DFT results

* MoNbTi2O8 (C2/m), at 8 GPa: r2SCAN+rVV10 DOS near EF (about ±0.4 eV) 0.214 states/eV per atom, spin polarisation near the Fermi level 45.60 %, maximum site-projected spin moment 2.067 Bohr magnetons
* Fe2Co6NiSi3 (I4/mmm, no. 139), +2% uniaxial strain along [100]: PBEsol DOS near EF (about ±0.4 eV) 0.904 states/eV per atom, spin polarisation near the Fermi level -44.94 %, maximum site-projected spin moment 2.702 Bohr magnetons, energy difference ΔE with respect to the unstrained lattice 2.672 meV atom⁻¹, uniaxial stress σ (positive in tension) 4.572 GPa
* NiS (nickel(II) sulfide) (F-43m, no. 216): r²SCAN DOS near EF (about ±0.4 eV) 0.977 states/eV per atom, max. Γ phonon freq. (computed cell) 347.5 cm-1
* ordered Ga2.5Al0.5N2P (P3m1, no. 156), -4.5% biaxial strain in the (0001) plane: r²SCAN DOS near EF (about ±0.4 eV) 0.098 states/eV per atom